| compound | space group | method | shortest interatomic distance involving Ni [Å] |
|---|---|---|---|
| TiNiCu<sub>2</sub> | P2<sub>1</sub>/m | r2SCAN | 2.411 |